First-principles data

r²SCAN+rVV10 gives trigonal KPbYBr6 (space group P-31c) a K 3p electron count per atom (filled states) of 6.0, a potassium 3p band centre (filled states only, valence band top at zero) of -12.01 eV, a Pb 6s electron count per atom (filled states) of 2.0, a lead 6s band centre (filled states only, valence band top at zero) of -6.02 eV, a Pb 6p electron count per atom (filled states) of 1.3 and an Y 4d electron count per atom (filled states) of 1.6.
r2SCAN gives tetragonal Ca2ScPt7Si3 (space group I-4m2) a Sc 3d electron count per atom (filled states) of 1.8, a DOS-weighted average of E − E_F over occupied Sc 3d states of -3.25 eV, a Pt 5d electron count per atom (filled states) of 9.1, a DOS-weighted average of E − E_F over occupied Pt 5d states of -3.83 eV, a Si 3p electron count per atom (filled states) of 3.1 and a DOS-weighted average of E − E_F over occupied Si 3p states of -4.05 eV.
r²SCAN+rVV10 predicts that FrAgNpSe3 (space group Cmcm) has an Ag 4d electron count per atom (filled states) of 9.8, a silver 4d band centre (filled states only, valence band top at zero) of -3.68 eV, a Np 6d electron count per atom (filled states) of 2.3, a Np 5f electron count per atom (filled states) of 4.0, a neptunium 5f band centre (filled states only, valence band top at zero) of -0.74 eV and a Se 4p electron count per atom (filled states) of 4.6.
r2SCAN predicts that cubic Cu3AsS4 (space group P-43m) has a Cu 3d electron count per atom (filled states) of 9.7, a DOS-weighted average of E − E_F over occupied Cu 3d states of -2.39 eV, an As 4s electron count per atom (filled states) of 1.6, a DOS-weighted average of E − E_F over occupied As 4s states of -12.70 eV, an As 4p electron count per atom (filled states) of 2.7 and a S 3p electron count per atom (filled states) of 4.7.